Pd1 Pt1 Si1 (Amm2), V_Si^{0} defect (next to 5 Pd and 4 Pt), 36-atom host supercell, chemical potentials taken from the elemental phases
functional: SevenNet-l3i5 (machine-learned potential)
E_form: 1.93 eV

GeSi7 (R3m), neutral H interstitial, under +1% of biaxial strain in the (0001) plane ({111} on the underlying cubic axes), 32-atom cell, from the pure elements
functional: optB88-vdW
remark: doubtful: it includes the strain energy of another functional's geometry
E_form: 1.73 eV

Hf1 O8 Si1 Sn2 (Cmm2), V_O^{0} defect (site 1 of 4), 24-atom host supercell, chemical potentials taken from the elemental phases
functional: r2SCAN
remark: doubtful: it includes the strain energy of another functional's geometry
E_form: 4.85 eV

ordered W0.25Mo0.75S2 (Pmm2), W_i^{0} defect, 24-atom host supercell, chemical potentials taken from the elemental phases
functional: MACE-MPA-0+D3(BJ) (machine-learned potential)
E_form: 1.37 eV

Ge3 Pt1 Sr1 (I4mm), V_Pt^{0} defect, 25-atom host supercell, chemical potentials taken from the elemental phases
functional: PBEsol
E_form: 2.55 eV

delafossite AgInO2 (R-3m), neutral Ag vacancy, 28-atom cell, from the pure elements
functional: PET-OMat-S (machine-learned potential)
E_form: 1.24 eV

C5 Si3 V2 (P3m1), C_Si^{0} defect (site 3 of 3), 40-atom host supercell, chemical potentials taken from the elemental phases
functional: PBE
E_form: 3.78 eV

Mo1 N2 Zr1 (P-6m2), V_N^{0} defect (next to 3 Mo and 2 Zr), 32-atom host supercell, chemical potentials taken from the elemental phases
functional: PBEsol
E_form: 1.84 eV

N3 Ti2 Zr1 (P-3m1), V_Zr^{0} defect, 24-atom host supercell, chemical potentials taken from the elemental phases
functional: PBE
remark: doubtful: it includes the strain energy of another functional's geometry
E_form: 2.40 eV

A15 Zr3Sn (Pm-3n), Sn_Zr^{0} defect, in the tin-rich limit, using a cell of 32 atoms
functional: PET-OMat-S (machine-learned potential)
E_form: -0.79 eV

Mo2STe3 (P3m1), neutral S-on-Mo antisite (next to 6 Te), 24-atom cell, from the pure elements
functional: LDA
remark: doubtful: it includes the strain energy of another functional's geometry
E_form: 2.16 eV

Ba3 O7 Zr2 (I4/mmm), V_O^{0} defect (site 3 of 3), 24-atom host supercell, chemical potentials taken from the elemental phases
functional: r2SCAN
E_form: 6.54 eV